- triclinic Mg8O7(OH)2 in P-1, #2: r²SCAN+rVV10 ΔEf -2.69 eV atom⁻¹
- U2Ru2Sn in P4/mbm: DFT (PBEsol) ΔEf -0.21 eV atom⁻¹